Calculated properties

| crystal | space group | theory | result |
|---|---|---|---|
| MgZrGa | I4/mmm | r2SCAN | principal component of the electric field gradient at the magnesium site -0.80 ×10²¹ V/m²; η<sub>Q</sub>(Mg) 0.90; absolute value of the nuclear quadrupole coupling constant of magnesium 3.87 MHz; highest NQR transition frequency for Mg 1.04 MHz; principal component of the electric field gradient at the zirconium site 2.46 ×10²¹ V/m²; η<sub>Q</sub>(Zr) 0.00 |
| Ag(HF2)2 | Fddd | r²SCAN+rVV10 | principal component of the electric field gradient at the fluorine site 14.6 ×10²¹ V/m²; η<sub>Q</sub>(F) 0.55 |